PdSe$_{2}$ (palladium selenide) (P2$_{1}$/c, #14), temp. 600 K
functional: r²SCAN+rVV10
κ$_{L}$: 4.9 W/m·K
isotope-pure lattice thermal conductivity (LTC): 5.0 W/m·K
lattice thermal conductivity of a polycrystal with 100 nm grains: 3.5 W/m·K
thermal diffusivity due to phonons: 2.6 mm²/s
C$_{V}$: 1.86 MJ/(m³ K)
heat-capacity-weighted anharmonic phonon linewidth as a percentage of frequency: 2.0

Se1 Te1 Zn2 (I$\bar{4}$2d, #122), temp. 300 K
functional: r²SCAN+rVV10
lattice thermal conductivity along the a axis: 12 W/m·K
phonon thermal conductivity along b: 12 W/m·K
κ$_{L}$ along c: 12 W/m·K

HfZrS4 (C2/m), at 300 K
functional: r²SCAN+rVV10
lattice thermal conductivity along the a axis: 1.7 W/m·K
phonon thermal conductivity along b: 13 W/m·K
κ$_{L}$ along c: 11 W/m·K

BaSr$_{2}$Fe$_{2}$O$_{6}$ (barium strontium iron oxide) (I4/mmm, #139), temp. 300 K
functional: r²SCAN+U
κ$_{L}$: 4.3 W/m·K
isotope-pure lattice thermal conductivity (LTC): 4.3 W/m·K
lattice thermal conductivity of a polycrystal with 100 nm grains: 3.3 W/m·K
thermal diffusivity due to phonons: 1.8 mm²/s
C$_{V}$: 2.40 MJ/(m³ K)
heat-capacity-weighted anharmonic phonon linewidth as a percentage of frequency: 3.4